DFT results

| Crystal | Space group | Theory | Result |
|---|---|---|---|
| FrYZnTe3 | Cmcm, No. 63 | r2SCAN+rVV10 | mean Bader atomic volume of francium 43.6 Å³; mean Bader atomic volume of yttrium 16.2 Å³; mean Bader atomic volume of zinc 16.5 Å³; mean Bader atomic volume of tellurium 47.3 Å³ |
| LiScPtIn | F-43m, No. 216 | r²SCAN | mean Bader atomic volume of lithium 3.5 Å³; mean Bader atomic volume of scandium 11.7 Å³; mean Bader atomic volume of platinum 30.8 Å³; mean Bader atomic volume of indium 23.3 Å³ |